Computed values

Task: estimate the r2SCAN result for Sn2Ga3PtY3 [P-62m, hexagonal].
Answer: electronic density of states N(EF) with SO coupling 0.40 per eV per atom